Computed values

crystal; space group; system; functional; remark; result
2H-NbSe2; P6_3/mmc; -; optB86b-vdW; -; heat of formation -0.88 eV atom⁻¹
lithium neodymium oxide (LiNdO2); Pnma; -; r2SCAN; 4f moments left out; net spin moment 0.00 Bohr magnetons per atom
nickel bismuth arsenide (Ni3Bi2As2); P-3m1; -; r2SCAN; -; V/N 18.9 A^3/atom
ClGdO; Pmmn; -; r2SCAN+rVV10; -; V/N 22.2 A^3/atom
PrNi2Si2; I4/mmm; (001) surface; r2SCAN; -; r²SCAN adsorption energy E_ads of molecularly adsorbed NH3 -0.75 eV
SrIrO3 on AO-terminated BaZrO3 under −2% strain; -; -; our DFT code (LDA); -; equivalent dead-layer thickness 0.336 Å of SiO₂
antiperovskite AlLa3N; Pm-3m; -; r2SCAN; -; "crystal density 5.73 g/cm³; energy above the convex hull of competing phases -65 meV/atom; cohesive energy of the solid 4.92 eV atom⁻¹; total density of states (TDOS) at EF 0.46 per eV per atom"
HfP2S6; Fdd2; -; G₀W₀@r2SCAN; -; calculated Eg (G0W0) 3.68 eV
lanthanum on (110)-oriented GaP capped with 3 atomic layers of silicon; -; -; our DFT code (PBE); -; "n-type SBH 1.43 eV; log10 of the density of states at midgap 13.44 per eV and cm²; separation work 2.53 J/m^2; Fermi-level pinning slope S 0.096"
CuBeGaCl6; Cc; -; r2SCAN; -; calculated min. direct gap 2.56 eV
CsCl-type MnZn(100) slab; -; -; RPBE; -; "OH adsorption energy (RPBE) -1.22 eV; Cl adsorption energy (RPBE) -1.99 eV; RPBE ΔΔE_ads (Cl − OH) -0.77 eV"
BiCaClO2; P2_1/m; -; r2SCAN+rVV10; -; "crystal density 5.42 g/cm³; energy above the convex hull of competing phases -57 meV/atom; cohesive energy of the solid 4.64 eV atom⁻¹"
ZnTe doped to 10^18.2 cm⁻³ with arsenic, grown at 500 °C in 10^−1 bar of hydrogen with the anion chemical potential a fraction 0.23 of the way from the anion-poor to the anion-rich limit, and subsequently annealed at 250 °C; -; -; our DFT code (r2SCAN); -; "log10 of the p-type carrier density in 1/cm³ 18.05; chemical-potential supersaturation -0.522 eV"
K3GdO3; C2/m; -; r2SCAN; -; net spin moment 0.00 Bohr magnetons per atom
LaOI; P4/nmm; -; r2SCAN+D4; -; heat of formation -3.11 eV atom⁻¹
C in Al16Ga30B2N48 at −1.05% strain; -; -; our DFT code (r2SCAN, Freysoldt); -; "energy depth of the (+/−) defect level 0.0139 eV; defect correlation energy U 0.0582 eV"
H in Rh with 10000 ppm In at 141 °C and +1.2 GPa; -; -; VASP (PBEsol); positive pressure is hydrostatic tension; "trap binding energy 0.0627 eV; log10 of the apparent diffusivity in m²/s -13.08; log10 of the apparent solubility constant in mol/(m³ Pa^(1/2)) -0.978; log10 of the permeability P in mol m^-1 s^-1 Pa^-0.5 -14.06"
2.5% compressively strained H/Ge5/F slab with a 2D hole density of 6×10¹² cm⁻²; -; -; Quantum ESPRESSO (PBE, charged gate); -; electric-field-induced band gap shift -65 meV
Al-doped Si (4×10¹³ cm⁻³) under +0.33% strain; -; -; effective-mass theory with HSE06 parameters and dopant level; the next with an even envelope; separation from the next energy level 24.1 meV
Al3La6Ni4RuSn; P-6m2; -; r2SCAN; -; V/N 22.7 A^3/atom
PrRhGe3; I4mm; -; r2SCAN; 4f moments left out; net spin moment 0.00 Bohr magnetons per atom
zinc-doped GaP with a dopant concentration of 10^18.5 cm⁻³, grown at 900 °C and anion share 0; -; -; VASP (PBEsol with hybrid band edges); -; "log10 of the p-type carrier density in 1/cm³ 18.34; acceptor binding energy 0.0451 eV; decimal logarithm of the compensation charge density in cm⁻³ 16.75; solid solubility as log10(atoms/cm³) 18.71; chemical-potential supersaturation -0.0822 eV"
Nb4VSn2Si; I4/mcm; -; PBEsol; the magnetic order is undecided; "maximum local magnetic moment 0.22 μ_B; saturation magnetisation μ_0M_s 0.00 T; absolute spin polarisation at the Fermi level 0.0 %; magnetic energy difference ΔE = E_other − EFM (lowest-energy other order) 0.0 meV per magnetic atom"
TiO(SO4); C2/c; -; r2SCAN+rVV10; -; net spin moment 0.00 Bohr magnetons per atom
lutetium uranium oxide (LuUO4); P4/mmm; -; r2SCAN; -; V/N 12.3 A^3/atom
B2 RuZr(110) slab; Pm-3m; -; RPBE; -; DFT-RPBE adsorption energy Ead of molecularly adsorbed N2 -0.48 eV
GeIrLaSbZn; P4/nmm; -; r2SCAN; -; net spin moment 0.00 Bohr magnetons per atom
beta-ClNZr(0001) slab; -; -; band alignment in G0W0 (on r2SCAN's bands); -; "ionisation potential of the most stable crystal face from one-shot GW 7.55 eV; E_vac − E_CBM (G_0W_0) 4.59 eV"
As4CsIO6(0001) slab; P6/mmm; -; HSE06, with the vacuum from r2SCAN+rVV10; -; "IP (HSE06) 6.49 eV; depth of the HSE06 conduction band edge below the vacuum level at the most stable surface 2.91 eV"
Na2DyCl5; P21/c; temperature: 800; PET-OMat corrected by r2SCAN+rVV10, by classical dynamics; -; mean CLTE, 300 K to 800 K (MD, DFT-corrected potential) 55.9 ppm/K
Si–Si dimer with H3CO– on the left atom and –Cl on the right under +1% applied strain; -; -; PBE; -; ΔE(strain + steric) 0.12 eV per dimer
intermetallic LiReNiAl3(001) slab; P4mm; -; r2SCAN+rVV10; -; surface energy γ 1.08 J/m^2